Simulation summary

TiSeTe, nanosheet by LDA (remark: doubtful: it includes the strain energy of another functional's geometry) -> enthalpy of formation -0.71 eV per atom
Sr2KAsI2 (space group P-6m2) by SCAN -> enthalpy of formation -1.65 eV per atom
hafnium oxysulfide (space group P2_13) by PBE -> enthalpy of formation -2.57 eV per atom
AlGaSc2O6 (space group P-6m2) by PBE (remark: doubtful: it includes the strain energy of another functional's geometry) -> enthalpy of formation -2.91 eV per atom
Zr2CaBaO6 (space group I-42m) by r2SCAN -> enthalpy of formation -3.60 eV per atom
MoTaSe4 (space group P-6m2) by PBE+D3(BJ) -> enthalpy of formation -0.73 eV per atom
GaAuAsCl (space group I2_12_12_1) by PBE -> enthalpy of formation -0.32 eV per atom
InAlSe3 (space group R-3c) by MACE-MPA-0 (machine-learned potential) -> enthalpy of formation -0.53 eV per atom